Calculated properties

The (001) surface of Mg4Sb2O (I4/mmm) (14.4 Å film) was studied in GGA-PBEsol, where its ⟨dNN⟩ equals 2.401 Å, its geometric slab thickness excluding atomic radii equals 11.63 Å and its min. internuclear distance equals 2.157 Å.
The (111) surface of K (Im-3m) (10.6 Å film) was studied in GGA-PBE, where its workfunction equals 2.25 eV. Experiment gives K (Im-3m) a work function of 2.2 eV (photoelectric).
MgZnCl4 (C2/m) was studied in WC, where its conduction-band effective mass equals 0.45 m_0.
Within HSE06@PBE, the (010) facet of BiGe2SbTe5 (Cm) (12.1 Å film) is found to have a CBM depth below vacuum of 3.85 eV.
Within r²SCAN, the (010) surface of Ag2CuSn (Pm) (11.5 Å film) is found to have a density of states within about 0.2 eV of the Fermi energy of 0.318 states/eV per atom.
Within revPBE, an ultrathin sheet of ordered Mo0.5W0.5S2 is found to have an ionization energy of 5.66 eV.
ordered W0.75Mo0.25B2 (P3m1) was studied in PET-MAD-S 1.6 (machine-learned potential), where its modulus of rigidity (Hill average) equals 188.8 GPa, its aggregate Young's modulus Y (VRH) equals 457.6 GPa, its c11 equals 484.4 GPa, its c12 equals 126.0 GPa, its c13 equals 153.2 GPa and its c33 equals 562.5 GPa.
Within PET-OMAD-S+D3(BJ) (machine-learned potential), Hg-site Au in ordered Cd0.5Hg0.5Te (P3m1) (1 in 9) is found to have a ΔE_sub of 0.72 eV.
Mg3ZnTe2Se2 (Cmmm) was studied in r²SCAN, where its a-axis lattice constant equals 8.014 Å, its lattice parameter c equals 3.980 Å, its crystallographic density Dx equals 4.957 g/cm3, its ⟨dNN⟩ equals 2.755 Å, its average distance from Te to its 6 nearest neighbors equals 2.850 Å and its average distance from Se to its 6 nearest neighbors equals 2.851 Å.
Within GGA-PBEsol, ordered Mg0.5Cd0.5SO4 (Amm2) is found to have a conduction-band effective mass of 0.48 m_0.
Within PBE+D3(BJ), a neutral W vacancy in TaWS4 (P-6m2) (24-atom cell, from the pure elements) is found to have an E_form of 6.32 eV.
The (11-20) surface of InBNP (P3m1) (6.8 Å film) was studied in GGA-PBE, where its ionization energy equals 4.83 eV.
Within r2SCAN+rVV10, an ultrathin sheet of lead bromide (Cmce) (1 layer) is found to have a ⟨dNN⟩ of 3.045 Å, a thickness excluding van der Waals radii of 3.379 Å and an a-axis lattice constant of 4.388 Å.
Within GGA-PBE, the (100) surface of Li3AgCl3Br (I4mm) (5.2 Å film) is found to have a ⟨dNN⟩ of 2.434 Å, a geometric slab thickness excluding atomic radii of 3.050 Å and a min. internuclear distance of 2.344 Å.
Within r2SCAN+D3(BJ), the (110) surface of Cs2MoTlF6 (Fm-3m) (13.5 Å film) is found to have a magnetic moment of 0.30 μB/atom.
Within GGA-PBE, the (110) facet of lithium metasilicate (Cmc21) (9.2 Å film) (remark: doubtful: it includes the strain energy of another functional's geometry) is found to have a surface energy σ of 1.50 J m-2.